Simulation summary

SiO2 (amorphous, low density), reaction Si-O + NH3 → Si-NH2 + H-O of one molecule with one Si-O bond, at one 1.61 Å bond picked as typical, with the attacked Si bonded to 4 O, and the leaving O to 2 Si at an angle of 146° to the bond, before the molecule comes by r2SCAN+rVV10 (remark: the glass is a bond-switching model) → net atomic charge on the attacked Si (Bader) 3.26 e, net Bader charge on the departing O -1.64 e